Crystal & Space group & Case & Method & Result \\
\hline
Cs3KAg2Sb2 & Pm & - & Hartree-Fock & shear modulus (Hill average) 4.26 GPa; Young's modulus (Hill average) 11.39 GPa; highest zone-centre vibration of the computed cell 159.4 cm⁻¹; energy of mixing from K2AgSb and Cs2AgSb in the Cmcm structure 12.84 meV/atom; Poisson's ratio (Hill average) 0.336; longitudinal speed of sound in a polycrystal 2.120 km/s \\
NaSnIrH6 & P3m1 & - & GGA-PBEsol & hole mass (harmonic mean over directions) 0.681 m_e; shear modulus (Hill average) 4.35 GPa; Young's modulus (Hill average) 12.28 GPa; elastic constant C11 49.52 GPa; elastic constant C12 34.67 GPa \\
MgZrN2 & R-3m & +1% biaxial strain in the (0001) plane & GGA-PBEsol & energy relative to the unstrained cell 3.342 meV/atom; mean in-plane stress, positive in tension 4.886 GPa \\
magnesium boronitride & P4/mmm & -3% isotropic strain within the (001) plane & r²SCAN & calculated band gap 0.93 eV \\
Sr2Sc3InO8 & Cm & - & HSE & calculated band gap 4.75 eV \\
Zr4CdGa & I422 & uniaxial strain ε = -1% along [110] & HSE & lowest optical phonon at the zone centre (negative if imaginary) 98.60 cm⁻¹ \\
sodium yttrium sulfide & R3m & - & GGA-PBEsol & formation energy -1.85 eV/atom \\
strontium aluminum niobate & I4/m & - & HSE06+BSE & binding energy of the lowest direct exciton 0.745 eV; refractive index at 589 nm with excitons 2.193 \\